Computed values

| formula | symmetry | system | functional | remark | result |
|---|---|---|---|---|---|
| Ac2 As1 Te1 | Pmmn | neutral vacant Te site, Te-rich | r2SCAN+rVV10 | - | E_form 4.5 eV |
| O1 Si1 Y1 | P4/nmm | - | DFT-r2SCAN | - | V/N 18 Å³ per atom |
| rock-salt PbSe | Fm-3m | interstitial Fe | the study of a defect (r2SCAN+rVV10, against HSE06's band edges) | - | defect formation energy at mid-gap under the most favorable growth conditions 1.52 eV; formation energy of the interstitial with the Fermi level at midgap, referenced to the pure element 1.52 eV |
| Ag1 Al3 As2 Te2 | P4̄m2 | - | r2SCAN+rVV10 | - | calculated density 4.69 g/cm3; E_hull (compound itself excluded from the hull) 32 meV atom⁻¹; cohesive energy of the solid 3.66 eV per atom |
| B2 IrAl | Pm-3m | - | r2SCAN+rVV10 | - | magnetic moment 0.0 μ_B/atom |
| Er2CI2 | P-3m1 | - | DFT-HSE06 | 4f levels left out | calculated E_g (direct) 1.63 eV |
| Mo2 O11 P3 | C2 | - | r2SCAN+U | - | shear elastic modulus 39 GPa; Young's modulus 100 GPa |
| Pt3Zr(SO4)4 | P1 | - | DFT-r2SCAN | - | largest atomic magnetic moment 0.63 μ_B; J_s 0.00 T; FM stabilisation energy against the most favourable competing order -1 meV per magnetic atom |